Calculated properties

substitutional Al on the Ru site at the Σ5(210)[001] symmetric tilt grain boundary of CsCl-type RuAl, segregant areal density 2.51 nm^-2
functional: r2SCAN + Landauer transport
remark: this method missed its lab check on pure metals' clean boundaries; may not be converged
additional specific resistance due to the solute: 0.63 fΩ m²
specific resistance (resistance × area): 2.44 fΩ m²
average probability of electron reflection: 76.5 %
area-normalised Landauer conductance, G/A: 0.3141 ×10¹⁵ S/m²

C solute at a symmetric Σ11 (332)/[11̄0] tilt boundary in BCC Mo, interstitial, 4.3 solute atoms/nm²
functional: r2SCAN + Landauer transport
remark: this method missed its lab check on pure metals' clean boundaries; may not be converged
additional specific resistance due to the solute: 0.129 fΩ m²
specific resistance (resistance × area): 1.04 fΩ m²
average probability of electron reflection: 55.7 %
area-normalised Landauer conductance, G/A: 0.5338 ×10¹⁵ S/m²

Sn substituting for Al at the Σ3 (112)[1-10] symmetric tilt grain boundary in CsCl-type NiAl, 4.98 solute atoms per nm²
functional: LAK + Landauer transport
remark: the same calculation in r2SCAN missed its lab check on pure metals' clean boundaries; may not be converged
additional specific resistance due to the solute: 0.038 fΩ m²
specific resistance (resistance × area): 0.344 fΩ m²
average probability of electron reflection: 26.4 %
area-normalised Landauer conductance, G/A: 0.7689 ×10¹⁵ S/m²

fluorite CoSi₂ Σ11 (113)[11̄0] STGB containing Mo substituted for Si, segregant areal density 2.13 nm^-2
functional: r2SCAN + Landauer transport
remark: this method missed its lab check on pure metals' clean boundaries; may not be converged
additional specific resistance due to the solute: 2.16 fΩ m²
specific resistance (resistance × area): 4.14 fΩ m²
average probability of electron reflection: 76.9 %
area-normalised Landauer conductance, G/A: 0.1856 ×10¹⁵ S/m²

S at the Σ7 [0001] symmetric tilt grain boundary with (213̄0) boundary plane in hcp Ru, substitutional solute on the Ru site, 1.64 atoms nm⁻²
functional: PBEsol + Landauer transport
remark: the same calculation in r2SCAN missed its lab check on pure metals' clean boundaries; may not be converged
additional specific resistance due to the solute: 0.13 fΩ m²
specific resistance (resistance × area): 0.710 fΩ m²
average probability of electron reflection: 50.9 %
area-normalised Landauer conductance, G/A: 0.7168 ×10¹⁵ S/m²

C at the symmetric Σ9 (221)[11̄0] tilt GB in Cu (fcc), interstitial, 2.61 solute atoms/nm²
functional: PBEsol + Landauer transport
remark: the same calculation in r2SCAN missed its lab check on pure metals' clean boundaries
additional specific resistance due to the solute: 0.149 fΩ m²
specific resistance (resistance × area): 0.395 fΩ m²
average probability of electron reflection: 31.0 %
area-normalised Landauer conductance, G/A: 0.7867 ×10¹⁵ S/m²

C at the Σ11 [11̄0] symmetric tilt grain boundary with (113) boundary plane in fcc Ir, interstitial, 1.17 solute atoms/nm²
functional: PBEsol + SOC + Landauer transport
remark: the same calculation in r2SCAN missed its lab check on pure metals' clean boundaries; may not be converged
additional specific resistance due to the solute: 0.021 fΩ m²
specific resistance (resistance × area): 0.353 fΩ m²
average probability of electron reflection: 40.6 %
area-normalised Landauer conductance, G/A: 1.152 ×10¹⁵ S/m²

interstitial carbon in the asymmetric Σ75 52.2° grain boundary (3 4̄ 0)/(2 1̄1 10) of body-centred cubic tungsten, site no. 2 of 135 in order of increasing energy from a machine-learning potential, 0.66 solutes per nm²
functional: r2SCAN + Landauer transport
remark: this method missed its lab check on pure metals' clean boundaries
additional specific resistance due to the solute: -0.004 fΩ m²
specific resistance (resistance × area): 1.62 fΩ m²
average probability that an electron coming from the (3 4̄ 0) grain is reflected: 56.8 %
average probability that an electron coming from the (2 1̄1 10) grain is reflected: 57.2 %
area-normalised Landauer conductance, G/A: 0.3512 ×10¹⁵ S/m²